DFT results

Q: What does r2SCAN+rVV10 give for BN (space group P-6m2) (-4.5% uniaxial strain along [1-100])?
A: The energy relative to the unstrained cell is 51.88 meV/atom and the uniaxial stress, positive in tension is -42.56 GPa.

Q: What does TM give for V3Mo2 (space group R-3m) (-2.25% uniaxial strain along [0001]) (remark: doubtful: the cell isn't fully relaxed)?
A: The calculated band gap is 0.0 eV.

Q: What does LDA give for NaLi3B2F10 (space group No. 12) (+0.5% biaxial strain in the (001) plane)?
A: The calculated smallest direct gap is 7.134 eV.

Q: What does GW (G0W0 from PBEsol) give for Al2PAs (space group No. 11) (on the lattice of Ga2PAs)?
A: The calculated band gap is 0.7 eV.